DFT results

Formula & Symmetry & Functional & Remark & Result \\
\hline
CaAl2GeO6 & C2/c & r2SCAN meta-GGA & has imaginary modes & lowest phonon frequency ω_min (imaginary shown as negative) -24 1/cm; phonon cut-off frequency ν_max 927 1/cm; highest zone-center longitudinal optical phonon frequency 927 1/cm \\
GaV₃O₈ & No. 8 & r²SCAN+U & has imaginary modes & lowest phonon frequency ω_min (imaginary shown as negative) -40 1/cm; phonon cut-off frequency ν_max 994 1/cm; highest zone-center longitudinal optical phonon frequency 986 1/cm \\
Ba2BiSb2 & Immm & r²SCAN+rVV10 & has imaginary modes & lowest phonon frequency ω_min (imaginary shown as negative) -28 1/cm; phonon cut-off frequency ν_max 127 1/cm \\
AlAsS3 & C2/m & r²SCAN+rVV10 & has imaginary modes & lowest phonon frequency ω_min (imaginary shown as negative) -23 1/cm; phonon cut-off frequency ν_max 473 1/cm; highest zone-center longitudinal optical phonon frequency 473 1/cm \\
ScTiO & No. 129 & r2SCAN meta-GGA & has imaginary modes & lowest phonon frequency ω_min (imaginary shown as negative) -67 1/cm; phonon cut-off frequency ν_max 444 1/cm \\
Sb₂Se₃ & No. 167 & r²SCAN+rVV10 & has imaginary modes & lowest phonon frequency ω_min (imaginary shown as negative) -43 1/cm \\
Cs₂KNiF₆ & No. 139 & r²SCAN+U & has imaginary modes & lowest phonon frequency ω_min (imaginary shown as negative) -34 1/cm; phonon cut-off frequency ν_max 637 1/cm; highest zone-center longitudinal optical phonon frequency 637 1/cm \\
W₂MoS₆ & No. 156 & r²SCAN+rVV10 & has imaginary modes & lowest phonon frequency ω_min (imaginary shown as negative) -11 1/cm; phonon cut-off frequency ν_max 473 1/cm \\